DFT results

Q: What does r2SCAN+D4 give for 4H-CSi in P6_3mc (started as P63mc (form 2)) (remark: doubtful: it includes the strain energy of another functional's geometry)?
A: The energy difference ΔE with respect to the P3m1 phase is 0.21 meV per atom.